DFT results

Within r2SCAN+D3(BJ), magnesium tin arsenide (MgSnAs2) in No. 33 (constrained to the MgGeAs2 lattice) is found to have a theoretical minimum vertical band gap of 1.682 eV.